Computed values

PrNiZn in P-62m / PBEsol+U / density of states N(E) averaged over approximately E$_F$ ± 0.4 eV: 0.706 states/eV per atom / spin polarization near the Fermi level: 3.81 % / largest on-site spin moment: 1.949 μB
tetragonal ZrTaIr$_6$ in P4/mmm, No. 123, neutral $\mathrm{V_{Ir}}$ (site 1 of 2), simulation box of 32 atoms / r2SCAN+SOC / density of states N(E) averaged over approximately E$_F$ ± 0.4 eV: 0.614 states/eV per atom
orthorhombic WMo$_{11}$ in Immm, No. 71, neutral $\mathrm{W_{Mo}}$ (site 2 of 5), simulation box of 24 atoms / GGA-PBEsol / density of states N(E) averaged over approximately E$_F$ ± 0.4 eV: 0.637 states/eV per atom
L10 VRh / AM05 / density of states N(E) averaged over approximately E$_F$ ± 0.4 eV: 1.088 states/eV per atom
tetragonal Ca$_2$MgZnBi$_4$ in I$\bar{4}$m2, No. 119, neutral $\mathrm{V_{Ca}}$, simulation box of 32 atoms / r2SCAN meta-GGA (remark: doubtful) / density of states N(E) averaged over approximately E$_F$ ± 0.4 eV: 0.258 states/eV per atom
cubic BaFeO$_3$ / GGA-PBEsol / density of states N(E) averaged over approximately E$_F$ ± 0.4 eV: 0.238 states/eV per atom / largest on-site spin moment: 2.866 μB
Nb3Ru4Cu in I4/mmm / HSE06 hybrid DFT / density of states N(E) averaged over approximately E$_F$ ± 0.4 eV: 0.248 states/eV per atom
trigonal InAlPSb in P3m1, No. 156 / HSE06 hybrid DFT / density of states N(E) averaged over approximately E$_F$ ± 0.4 eV: 0.032 states/eV per atom
HfRh6Si4 in P-6m2, neutral Rh-on-Si antisite (9-fold site), 33-atom cell / r2SCAN+SOC / density of states N(E) averaged over approximately E$_F$ ± 0.4 eV: 0.590 states/eV per atom
orthorhombic Ca$_2$Ag$_5$Zn$_5$ in Pmmm, No. 47 / r2SCAN+rVV10 / density of states N(E) averaged over approximately E$_F$ ± 0.4 eV: 0.410 states/eV per atom
tetragonal Rh$_2$NiGa$_3$ in P4/mmm, No. 123, $\mathrm{Al_{Ga}}$ (14-fold site), 1/12 substitution / HSE06 hybrid DFT / density of states N(E) averaged over approximately E$_F$ ± 0.4 eV: 0.289 states/eV per atom
trigonal VSi$_2$ in P3$_2$12, No. 153, $\mathrm{Zr_{V}}$, 1/9 substitution / r2SCAN+SOC / density of states N(E) averaged over approximately E$_F$ ± 0.4 eV: 0.405 states/eV per atom
BaPd2PSb in Fmmm / r2SCAN-L / density of states N(E) averaged over approximately E$_F$ ± 0.4 eV: 0.437 states/eV per atom
monoclinic Fe$_3$Co$_2$Pt$_3$Ni$_4$ in Pm, No. 6, neutral $\mathrm{V_{Pt}}$ (next to 3 Co, 4 Fe, 1 Ni and 4 Pt), simulation box of 24 atoms / HSE06 hybrid DFT / density of states N(E) averaged over approximately E$_F$ ± 0.4 eV: 0.230 states/eV per atom / spin polarization near the Fermi level: -21.50 % / largest on-site spin moment: 3.549 μB
ZrFe4Au in F-43m, Al substituting for Fe, 1 in 16 / r2SCAN meta-GGA / density of states N(E) averaged over approximately E$_F$ ± 0.4 eV: 0.677 states/eV per atom / spin polarization near the Fermi level: -37.01 % / net spin magnetic moment per cell: 34.07 μB / largest on-site spin moment: 2.674 μB
UFe8Al4 in C2/m / DFT-LDA (remark: doubtful) / density of states N(E) averaged over approximately E$_F$ ± 0.4 eV: 1.271 states/eV per atom / spin polarization near the Fermi level: -13.98 % / largest on-site spin moment: 1.557 μB
tetragonal scandium rhodium zinc boride (Sc₂Rh₅ZnB₂) in P4/mbm, No. 127 / BEEF-vdW / density of states N(E) averaged over approximately E$_F$ ± 0.4 eV: 0.379 states/eV per atom
monoclinic Sn$_2$Ge$_5$C in Pm, No. 6, neutral $\mathrm{Sn_{i}}$, simulation box of 32 atoms / DFT-LDA / density of states N(E) averaged over approximately E$_F$ ± 0.4 eV: 0.222 states/eV per atom
orthorhombic NiZn$_2$O$_4$ in Imma, No. 74, $\mathrm{Cu_{Zn}}$ (6-fold site), 1/8 substitution / GGA-PBEsol / density of states N(E) averaged over approximately E$_F$ ± 0.4 eV: 0.414 states/eV per atom
hexagonal ScPt$_2$Zn$_3$ in P6/mmm, No. 191, neutral $\mathrm{Zn_{Pt}}$, simulation box of 36 atoms / r2SCAN+SOC / density of states N(E) averaged over approximately E$_F$ ± 0.4 eV: 0.464 states/eV per atom
orthorhombic Ag$_2$Cu$_4$BiAsSe$_8$ in Amm2, No. 38 / rVV10 / density of states N(E) averaged over approximately E$_F$ ± 0.4 eV: 0.573 states/eV per atom / AgCu$_2$AsSe$_4$–AgCu$_2$BiSe$_4$ mixing energy (I$\bar{4}$2m endmembers as reference): 7.879 meV per atom
rhombohedral RhPt$_3$Al$_4$ in R3, No. 146, neutral $\mathrm{V_{Al}}$ (next to 6 Al, 6 Pt and 1 Rh), simulation box of 32 atoms / HISS / density of states N(E) averaged over approximately E$_F$ ± 0.4 eV: 0.347 states/eV per atom
MoSn2 in I4/mcm, neutral Mo-on-Sn antisite, 24-atom cell / HSE06 hybrid DFT / density of states N(E) averaged over approximately E$_F$ ± 0.4 eV: 0.387 states/eV per atom
orthorhombic ZrTiTa$_2$Si$_8$ in Amm2, No. 38, neutral $\mathrm{V_{Ta}}$, simulation box of 36 atoms / HSE12 / density of states N(E) averaged over approximately E$_F$ ± 0.4 eV: 0.227 states/eV per atom